DFT results

formula, symmetry, functional, result
Ni4YP2, #166, DFT (r2SCAN), average volume of yttrium atoms by Bader partitioning 14.5 Å³; average volume of nickel atoms by Bader partitioning 11.2 Å³; average volume of phosphorus atoms by Bader partitioning 16.5 Å³
CuPd2Si4, #166, DFT (r2SCAN), 4d-projected electron count per Pd site in the occupied bands 9.2; occupied Pd 4d band centre relative to EF -4.66 eV; 3d-projected electron count per Cu site in the occupied bands 9.6; occupied Cu 3d band centre relative to EF -4.28 eV; 3p-projected electron count per Si site in the occupied bands 2.8; occupied Si 3p band centre relative to EF -4.14 eV
LaFeGa2, Cmcm, DFT (r2SCAN), 4s-projected electron count per Ga site in the occupied bands 1.2; occupied Ga 4s band centre relative to EF -6.37 eV; 4p-projected electron count per Ga site in the occupied bands 2.2; occupied Ga 4p band centre relative to EF -2.53 eV
Zn5TiZr4, #123, DFT (r2SCAN), shear modulus G 53.0 GPa; Young's modulus 138 GPa; Poisson ratio 0.30; D_calc 6.93 g/cm^3; bulk modulus B 114 GPa; elastic anisotropy index Aᵁ 1.6
LaNi3Pd2, P6/mmm, DFT (r2SCAN), volume-normalized absorption cross section of a small nanosphere in water (400–700 nm) 16 μm²/μm³; volume-normalized absorption cross section of a small nanosphere in water (700–1350 nm) 4.4 μm²/μm³
MnGdCsTe3, #63, r²SCAN+rVV10, "mh* (∥ a) 0.48 m_e; mh* (∥ b) 2.4 m_e; c-axis hole mass mh,c 3.2 m_e"
Ag2SbBS4, #31, r²SCAN shifted to the HSE06 gap, zero-frequency electronic refractive index 2.89; high-frequency dielectric constant ε∞ 8.37; real refractive index (589 nm) 3.44; Δn (long-wavelength limit) 0.579; birefringence value (Δn) at λ = 589 nm 1.260; optical absorption edge at 1 μm⁻¹ (direct transitions only) 2.12 eV
Sn2ZrSc3N2, #156, DFT (r2SCAN), formation energy from the elements -1.37 eV atom⁻¹
Ni6BaB4, #164, DFT (r2SCAN), bulk modulus 160 GPa
LaMgZnGa2, I-4m2, DFT (r2SCAN), average Bader charge of La 1.43 e; average Bader charge of Mg 1.48 e; average Bader charge of Zn -0.43 e; average Bader charge of Ga -1.24 e
PtNb2N, #63, DFT (r2SCAN), Im ε_inter at ħω = 3 eV 20; Im ε_inter at ħω = 5 eV 10
Pt2GeSi2, #11, DFT (r2SCAN), spectral width of the indefinite-permittivity range 0.00 eV; absorptive part ε2 of the interband dielectric function averaged from 800 to 2500 nm 33